With r²SCAN on HSE06 geometries, we obtain for the H interstitial neighboring C at the N position in w-AlN (charge +1, spin 1/2, about Cs symmetry, nucleus: H with 1 C at 1.10 Å, part of the defect, 1.1 Å from the atom with the most spin) an isotropic component of the ¹H hyperfine tensor of -36.3 MHz, a T(¹H) (A∥ = A_iso + 2T) of -14.8 MHz and a spin-up minus spin-down electron count in the atom's Voronoi cell of 0.051 electrons.
With HSE06 on r²SCAN geometries, we obtain for an O atom (bonded to 3 In and 1 Zn at 1.91 to 2.29 Å) in amorphous InGaZnO4 (sample 6, generated by quenching, no defect introduced) (remark: such values missed their lab check; a learned potential made the glass) a ¹⁷O quadrupole coupling constant (C_Q) of -2.00 MHz.